DFT results

Cd₆S₄SeTe (space group P3m1) by PBEsol → calculated band gap 0.00 eV
Al₃Ru₃W₂ (space group P-6m2) by PBEsol+DMFT → largest lasting moment of a d shell in the paramagnet 0.115 μB, largest instantaneous moment of a d shell 1.517 μB, mass enhancement of the quasiparticles 1.102
BiIrTi₆ (space group Pm-3), (001)-plane biaxial strain: +1.5%, cell clamped out of plane by PBEsol (remark: without LO-TO splitting) → highest zone-center phonon frequency 301 cm-1
WVSe₂Te₂ (space group P3m1) by rVV10 → elastic constant C13 14.19 GPa, elastic constant C33 50.43 GPa, elastic constant C44 12.76 GPa, largest spin moment on one atom 0.882 μB, Poisson's ratio (Hill average) 0.248
Cu₂RhIr (space group P4mm) by r2SCAN → resistivity times mean free path, ρλ (in the basal plane) 9.004 10⁻¹⁶ Ω m², resistivity times mean free path, ρλ (along c) 11.25 10⁻¹⁶ Ω m²
ZnCaO₂ (space group P4/mmm) by MACE-MPA-0 (machine-learned potential) → elastic constant C44 23.03 GPa, Poisson's ratio (Hill average) 0.294, longitudinal speed of sound in a polycrystal 6.428 km/s, transverse speed of sound in a polycrystal 3.469 km/s, elastic Debye temperature 496.3 K
AlZnMgSr (space group F-43m), pressurized to 1.5 GPa by HSE06 → volume 22.9 Å³/atom
LaBa₃ (space group P-6m2) by HISS → bulk modulus 11 GPa